First-principles data

According to DFT-PBEsol, intermetallic Co₄NiCu (Cm) (remark: doubtful: it includes the strain energy of another functional's geometry) has an enthalpy of mixing ΔH_mix from the Cm end members Co₅Cu and Ni₅Cu of -10.93 meV atom⁻¹.